Computed values

formula  case  functional  remark  result
interstitial hydrogen in low-density amorphous InGaZnO4 (4.75 g/cm³)  charge +1, as a hydroxyl whose O is bonded to Ga at 2.04 Å, In at 2.26 Å, In at 2.42 Å, with the next O 2.03 Å from H  r²SCAN  a learned potential made the glass; this method's wavenumbers just missed their lab check  harmonic ν(O-H) 3552 cm⁻¹; oxygen–hydrogen bond length 0.976 Å; q_Bader(H) 0.61 e
breakdown of CCHCCHCO already adsorbed on cobalt (0001) into CHCCHC* and CO*  -  r²SCAN+rVV10//rev-vdW-DF2  the same calculation in rev-vdW-DF2 missed its lab check; its magnetic state may differ from rev-vdW-DF2's  forward activation barrier from the adsorbed reactant 0.69 eV
adsorbate-free Ir(111)  surface Ir atom (bonded to 9 Ir, and to Hf of the adsorbate; level with the adsorbate-free surface's top heavy atom; one of 2 alike) beside intact adsorbed Hf(NMe2)4, coverage 0.98 per nm²  r²SCAN ΔSCF on r²SCAN+rVV10 geometries  its lab check passed, but had no case like this  Ir 4f7/2 binding energy (referenced to the Fermi level, calibrated to one measured line) 60.25 eV; XPS chemical shift of Ir 4f7/2 from the substrate component -0.56 eV; initial-state contribution to the Ir 4f7/2 core-level shift relative to the substrate peak -0.64 eV; final-state contribution to the Ir 4f7/2 core-level shift relative to the substrate peak 0.08 eV
clean molybdenum (110) surface  tetrakis(dimethylamido)hafnium adsorbed on a full inhibitor layer of acetylacetone (enol) (bound by Hacac → C5H7O2* + ½ H2; 3.3 per nm²), less one molecule per cell,, 1.54 nm² cell, gas at 10 Pa  transition-state theory on rev-vdW-DF2//r²SCAN+rVV10  not checked against measurements; with estimated vibrations  log10 θ_mol,eq (fractional, non-reactive) at 250 °C -9.7
the gas-phase ion-pair formation e⁻ + CH2FCN → CH2FC⁻ (as loosely held pieces) + N⁺ + e⁻  parent molecule: fluoroacetonitrile  CCSD(T)//ωB97X-D3(BJ)  not checked against measurements  thermodynamic threshold (T = 0 K) 18.71 eV
the reaction cyclo[CCHCHCHCH]* → cyclo[CCCHCHCH]* + H* on Ru(10-11)  -  optB88-vdW//rev-vdW-DF2  not checked against measurements  reaction energy at infinite separation of the adsorbed species -0.07 eV
otherwise H-covered Si(001)-2×1  reaction AsCl3(g) → AsCl2* + Cl* (dissociative adsorption) at the two atoms of one dimer (bare Si and bare Si), 2.36 nm² cell  HSE06-D3(BJ)//r²SCAN+rVV10  not checked against measurements  reactant adsorption energy (negative if bound) -0.66 eV; energy of reaction, from isolated reactants to product -3.30 eV
4H-silicon carbide  Ba replacing Si (Ba_Si), on the 2a site with 4 C neighbours at a mean 1.88 Å  HSE06  the host's gap may be too narrow  charge-state transition level (-1/-2) referenced to the VBM 1.91 eV; charge-state transition level (-1/-2) under the CBM 1.23 eV
free-standing (001) slab of tetragonal (P42/nmc) HfO2 with 6 cation layers  indexed on a 3.6 × 3.6 × 5.2 Å cell, with 1 NH3 taken up on each face per 25 Å² cell  r²SCAN+rVV10  not checked against measurements; the film left that phase as it relaxed, and what it became depends on the search  surface excess stress per side of the slab, parallel to the 5.04 Å cell axis (negative if compressive) -8.30 N/m; surface excess stress per side of the slab, at right angles to the 5.04 Å cell axis (negative if compressive) -4.08 N/m; absolute in-plane excess shear stress per surface parallel to the 5.04 Å cell edge 1.53 N/m
tetragonal (P42/nmc) ZrO2 with Ba on 3.12% of the cation sites and compensating vacancies on 1.56% of the O sites  clamped to the polar phase's (111) plane at +2% biaxial strain, in its own lowest orientation, one quasi-random Zr31BaO63 cell  r²SCAN+rVV10  not checked against measurements; the tetragonal cell is distorted, and is tetragonal only on average  tr(ε∞)/3 5.03
dimer-reconstructed (100) face of Si0.5Ge0.5 with OH bound to each dimer's silicon atom and H to its germanium partner, alternating sides along the row  etch step (*Ge)2(*GeH)Si(OH) + HBr(g) → (*Ge)2(*GeH)SiBr + H2O(g) (HBr replacing OH), at the Si that starts bonded to O at 1.66, Ge at 2.39, Ge at 2.39 and Ge at 2.46 Å, whose 1.66 Å bond breaks, 1.22 nm² cell  r²SCAN+rVV10  not checked against measurements; one random arrangement of the alloy  E_ads of the reactant (negative if bound) -0.45 eV; energy of the separated products relative to the separated reactants -0.28 eV; relative energy of the adsorbed product state (separated reactants = 0) -0.72 eV; desorption energy of the gas-phase product 0.44 eV
one Hf adatom on free-standing monolayer 1H-MoS2 with a 21.8° pentagon/heptagon tilt grain boundary (S-S bonded)  where it lands  r²SCAN+rVV10  -  Hf Bader charge 1.78 e; Hirshfeld magnetic moment of Hf 0.07 μB; net magnetic moment (spin) 2 μB; shortest Hf–S distance d_min 2.48 Å; shortest Hf–Mo distance d_min 2.71 Å
S phase (Al2CuMg)  (010) top surface, current in that plane and perpendicular to [100], single crystal with fully diffuse surfaces  r²SCAN + a Boltzmann size-effect model  not checked against measurements; its bulk resistivity comes from a calculation that missed its lab check  electrical resistivity at T = 295 K for a square cross-section interconnect line with 5 nm width 20.1 micro-ohm cm; electrical resistivity at T = 295 K for a square cross-section interconnect line with 10 nm width 12.9 micro-ohm cm; electrical resistivity at T = 295 K for a square cross-section interconnect line with 20 nm width 9.10 micro-ohm cm
amorphous indium gallium zinc oxide with an atomic ratio of In:Ga:Zn = 5:1:6  Zn atom (bonded to 4 O at 1.91 to 2.02 Å), defect-free, quenched sample 2  HSE06 on r²SCAN geometries  such values missed their lab check; a learned potential made the glass  zinc-67 quadrupolar coupling C_Q 23.2 MHz
β-silicon nitride  complex formed by C replacing N and a vacancy on the N sublattice (C_N–V_N), charge -1, spin 1/2, on the N site with 3 Si at a mean 1.73 Å and the N site with 3 Si at a mean 1.74 Å, about Cs symmetry, nucleus: N with 3 Si at 1.73 to 1.74 Å, 4.16 Å from the atom with the most spin, mean of 2 alike  r²SCAN on HSE06 geometries  -  ¹⁴N quadrupole coupling constant e²qQ/h -2.29 MHz; spin-up minus spin-down electron count in the atom's Voronoi cell 0.004 electrons
CNH2_ads → NH2_ads + C_ads on TiSi2(131) (C54 structure, Si/Ti termination, a < b < c)  -  harmonic transition-state theory on r²SCAN+rVV10//rev-vdW-DF2  the same calculation in rev-vdW-DF2 missed its lab check on barriers; the surface itself rearranges  log10 of the forward rate constant in s⁻¹ at 200 °C 2.7; log10 of the forward rate constant in s⁻¹ at 300 °C 4.6; log10 of the forward rate constant in s⁻¹ at 400 °C 6.0; 300 °C reverse rate constant per site at unit coverages, log10(k/s⁻¹) 1.6